Calculations on the (001) surface plane of cubic WPd₁₂ (space group Im-3) (11.0 Å thin film) with r²SCAN yield a mean NN distance of 2.620 Å, a height difference between the highest and lowest nuclei in the film of 9.924 Å and a minimum nearest-neighbour distance of 2.551 Å.
Calculations on the (110) surface of Rh5Pd (space group P4/mmm) (3.8 Å film) with r²SCAN yield a mean NN distance of 2.571 Å, a height difference between the highest and lowest nuclei in the film of 1.963 Å and a minimum nearest-neighbour distance of 2.542 Å.
Calculations on the (010) surface plane of monoclinic YO₂ (space group C2/m) (7.4 Å thin film) with HSE yield a mean NN distance of 1.925 Å, a height difference between the highest and lowest nuclei in the film of 5.599 Å and a minimum nearest-neighbour distance of 1.442 Å.
Calculations on the (100) surface plane of orthorhombic In₂PAs (space group Pmn2₁) (10.6 Å thin film) with HSE yield a mean NN distance of 2.569 Å, a height difference between the highest and lowest nuclei in the film of 9.178 Å and a minimum nearest-neighbour distance of 2.510 Å.
With r²SCAN, we obtain for the (100) surface plane of tetragonal LaIr₂GaGe (space group P4/nmm) (12.6 Å thin film) a mean NN distance of 2.607 Å, a height difference between the highest and lowest nuclei in the film of 10.97 Å and a minimum nearest-neighbour distance of 2.417 Å.
With r2SCAN+D3(BJ), we obtain for an atomically thin sheet of monoclinic IrNiSe₄ (space group C2/m) (3-layer slab) a mean NN distance of 2.408 Å, a vertical height h between the lowest and highest atoms of 12.72 Å and an average interlayer spacing of 5.041 Å.
With r²SCAN, we obtain for the (110) surface plane of tetragonal Ti₃TaRu₂ (space group P4/mmm) (6.5 Å thin film) a mean NN distance of 2.591 Å, a height difference between the highest and lowest nuclei in the film of 4.451 Å and a minimum nearest-neighbour distance of 2.476 Å.
Calculations on the (101) surface plane of tetragonal La₂Ta₂O₅Se₂ (space group I4/mmm) (12.0 Å thin film) with r²SCAN yield a mean NN distance of 2.212 Å, a height difference between the highest and lowest nuclei in the film of 10.93 Å and a minimum nearest-neighbour distance of 1.882 Å.
With r²SCAN, we obtain for the (010) surface plane of monoclinic K₂N₂Cl (space group C2/m) (12.6 Å thin film) a mean NN distance of 2.178 Å, a height difference between the highest and lowest nuclei in the film of 10.79 Å and a minimum nearest-neighbour distance of 1.146 Å.
With HSE, we obtain for the (001) surface plane of orthorhombic LiO (space group Pnma) (12.3 Å thin film) a mean NN distance of 1.711 Å, a height difference between the highest and lowest nuclei in the film of 10.56 Å and a minimum nearest-neighbour distance of 1.464 Å.
With r²SCAN, we obtain for the (001) surface plane of α-TeVO₄ (12.1 Å thin film) a mean NN distance of 1.811 Å, a height difference between the highest and lowest nuclei in the film of 10.86 Å and a minimum nearest-neighbour distance of 1.596 Å.
Calculations on the (010) surface plane of monoclinic TiIrZn₂ (space group P2₁/m) (8.5 Å thin film) with r²SCAN yield a mean NN distance of 2.499 Å, a height difference between the highest and lowest nuclei in the film of 6.763 Å and a minimum nearest-neighbour distance of 2.428 Å.
Calculations on the (11-20) surface plane of rhombohedral NaRhSe₂ (space group R-3m) (7.6 Å thin film) with r²SCAN yield a mean NN distance of 2.547 Å, a height difference between the highest and lowest nuclei in the film of 5.874 Å and a minimum nearest-neighbour distance of 2.380 Å.
Calculations on the (11-20) surface plane of trigonal Cs₃RbK₂Sb₂ (space group P3m1) (15.4 Å thin film) with GGA-PBEsol yield a mean NN distance of 3.652 Å, a height difference between the highest and lowest nuclei in the film of 14.07 Å and a minimum nearest-neighbour distance of 3.374 Å.
Calculations on the (100) surface of Ni5O8 (space group C2/m) (13.5 Å film) with HSE (remark: not the ground state) yield a mean NN distance of 1.842 Å, a height difference between the highest and lowest nuclei in the film of 12.34 Å and a minimum nearest-neighbour distance of 1.818 Å.
Calculations on the (100) surface plane of monoclinic Pd₂InSb (space group P2₁/c) (7.9 Å thin film) with r²SCAN yield a mean NN distance of 2.628 Å, a height difference between the highest and lowest nuclei in the film of 5.856 Å and a minimum nearest-neighbour distance of 2.599 Å.
Calculations on the (001) surface plane of orthorhombic Nb₆Mo₅Co (space group Immm) (6.7 Å thin film) with r²SCAN yield a mean NN distance of 2.717 Å, a height difference between the highest and lowest nuclei in the film of 4.469 Å and a minimum nearest-neighbour distance of 2.693 Å.
With r²SCAN, we obtain for the (11-20) surface plane of trigonal MoMnGaC (space group P-3m1) (4.4 Å thin film) a mean NN distance of 2.140 Å, a height difference between the highest and lowest nuclei in the film of 3.374 Å and a minimum nearest-neighbour distance of 1.940 Å.
With r²SCAN, we obtain for the (100) surface of Sc3NiC4 (space group Immm) (8.5 Å film) a mean NN distance of 1.836 Å, a height difference between the highest and lowest nuclei in the film of 6.777 Å and a minimum nearest-neighbour distance of 1.334 Å.
Calculations on the (110) surface plane of tetragonal CoNiCuAl₃ (space group P4mm) (8.1 Å thin film) with GGA-PBEsol yield a mean NN distance of 2.430 Å, a height difference between the highest and lowest nuclei in the film of 6.280 Å and a minimum nearest-neighbour distance of 2.348 Å.
Calculations on the (110) surface plane of monoclinic Ca₃IrSn₃ (space group C2/m) (8.4 Å thin film) with r²SCAN yield a mean NN distance of 2.832 Å, a height difference between the highest and lowest nuclei in the film of 7.882 Å and a minimum nearest-neighbour distance of 2.568 Å.
With r²SCAN, we obtain for the (101) surface plane of tetragonal Hf₂Rh₂Au (space group P4/mbm) (10.3 Å thin film) a mean NN distance of 2.618 Å, a height difference between the highest and lowest nuclei in the film of 9.445 Å and a minimum nearest-neighbour distance of 2.457 Å.
With HSE, we obtain for the (110) surface plane of tetragonal Pb₃Sn₂S₃Se₂ (space group I4mm) (11.8 Å thin film) a mean NN distance of 2.682 Å, a height difference between the highest and lowest nuclei in the film of 9.222 Å and a minimum nearest-neighbour distance of 2.558 Å.
Calculations on the (001) surface of YNiIn2 (space group Cmcm) (3.6 Å film) with r²SCAN yield a mean NN distance of 2.699 Å, a height difference between the highest and lowest nuclei in the film of 2.863 Å and a minimum nearest-neighbour distance of 2.664 Å.
Calculations on the (11-20) surface plane of rhombohedral Nb₂CSb (space group R-3m) (6.5 Å thin film) with r²SCAN yield a mean NN distance of 2.344 Å, a height difference between the highest and lowest nuclei in the film of 5.463 Å and a minimum nearest-neighbour distance of 2.117 Å.
With GGA-PBEsol, we obtain for the (010) surface plane of monoclinic Cs₂TiF₄Cl₂ (space group C2/m) (3.4 Å thin film) a mean NN distance of 2.238 Å, a height difference between the highest and lowest nuclei in the film of 2.524 Å and a minimum nearest-neighbour distance of 1.863 Å.
Calculations on the (110) surface plane of cubic ZrAgZn₂ (space group Fm-3m) (11.3 Å thin film) with r²SCAN yield a mean NN distance of 2.755 Å, a height difference between the highest and lowest nuclei in the film of 9.636 Å and a minimum nearest-neighbour distance of 2.725 Å.
With r²SCAN, we obtain for the (110) surface of RhPtCu4 (space group P4/mmm) (7.7 Å film) a mean NN distance of 2.488 Å, a height difference between the highest and lowest nuclei in the film of 5.768 Å and a minimum nearest-neighbour distance of 2.430 Å.
Calculations on the (100) surface plane of tetragonal NbMo₄ (space group I4/m) (3.5 Å thin film) with r²SCAN yield a mean NN distance of 2.437 Å, a height difference between the highest and lowest nuclei in the film of 1.907 Å and a minimum nearest-neighbour distance of 2.388 Å.
Calculations on the (11-20) surface plane of trigonal Mg₂CdZnO₄ (space group P3m1) (8.3 Å thin film) with HSE yield a mean NN distance of 1.953 Å, a height difference between the highest and lowest nuclei in the film of 7.239 Å and a minimum nearest-neighbour distance of 1.860 Å.
With HSE, we obtain for the (001) surface plane of orthorhombic MnBiSe₂Br (space group Pnma) (12.7 Å thin film) (remark: not the ground state) a mean NN distance of 2.652 Å, a height difference between the highest and lowest nuclei in the film of 11.39 Å and a minimum nearest-neighbour distance of 2.587 Å.
Calculations on the (10-10) surface plane of trigonal NbMoCo₄ (space group P-3m1) (12.1 Å thin film) with GGA-PBEsol yield a mean NN distance of 2.398 Å, a height difference between the highest and lowest nuclei in the film of 10.90 Å and a minimum nearest-neighbour distance of 2.220 Å.